MgZnO₂ (space group #123), under uniaxial strain of +2% in the [100] direction, other dimensions fixed by PET-OMAD-S (machine-learned potential) => strain energy 3.632 meV/atom, longitudinal stress in uniaxial tension (+) or compression (−) 5.765 GPa
Rh₃Cu (space group #47) by r2SCAN (remark: doubtful: it includes the strain energy of another functional's geometry) => ΔH_f 0.05 eV/atom
BeZn₃S₄ (space group #156), biaxial ε_∥ = -1%, (112̄0) plane by r2SCAN => strain perpendicular to the (112̄0) plane 0.805 %
β-cobalt monoaluminide by revPBE (remark: without LO-TO splitting) => highest Γ-point phonon frequency 332 cm⁻¹